Pd4CuGaAs [P4/mmm] by HISS+SOC (remark: doubtful) => density of states within about 0.2 eV of the Fermi energy 0.398 states/eV per atom
ScPtRhZn [I-4m2] by r2SCAN => density of states within about 0.2 eV of the Fermi energy 0.434 states/eV per atom, mean magnitude of the group velocity on the Fermi surface 4.185 10⁵ m/s
Ta3Co2Cu [P-3m1] by HSE06 => density of states within about 0.2 eV of the Fermi energy 0.530 states/eV per atom
Sc2HfN3 [Immm] by HSE06 => density of states within about 0.2 eV of the Fermi energy 0.153 states/eV per atom, Hill shear modulus 188.8 GPa, E_VRH 448.6 GPa, Poisson's ratio νH in the Hill approximation 0.188, polycrystalline longitudinal sound velocity 8.053 km s⁻¹, aggregate shear-wave velocity VS 4.992 km s⁻¹
Hf2GaO [R3m] by PBEsol => density of states within about 0.2 eV of the Fermi energy 0.815 states/eV per atom, mean magnitude of the group velocity on the Fermi surface 2.338 10⁵ m/s
Sr3PdAs4 [Immm] by rev-vdW-DF2 => density of states within about 0.2 eV of the Fermi energy 0.306 states/eV per atom
scandium monotelluride [P6_3/mmc] by HSE06 => density of states within about 0.2 eV of the Fermi energy 0.430 states/eV per atom
CaPdRhP2 [I-4m2], in the unit cell of CaPdNiP2 by r2SCAN => density of states within about 0.2 eV of the Fermi energy 0.456 states/eV per atom, direction-averaged Drude plasma frequency 4.029 eV, intraband plasma energy for polarisation parallel to the basal plane 3.068 eV, c-axis unscreened plasma energy 5.466 eV, orientation-averaged ρλ product 17.37 10⁻¹⁶ Ω m², product of resistivity and electron mean free path in the ab plane 26.72 10⁻¹⁶ Ω m²
BaLa3Pd [Pm-3m] by LAK => density of states within about 0.2 eV of the Fermi energy 2.153 states/eV per atom
Si3C [P6_3mc], in the unit cell of Ge3C by HSE06 => density of states within about 0.2 eV of the Fermi energy 0.030 states/eV per atom
IrPt2Pd [P4/mmm], in the unit cell of CoPt2Pd by r2SCAN+rVV10 (remark: doubtful) => density of states within about 0.2 eV of the Fermi energy 1.541 states/eV per atom
CaRhP [P6_3/mmc] by r2SCAN => density of states within about 0.2 eV of the Fermi energy 0.630 states/eV per atom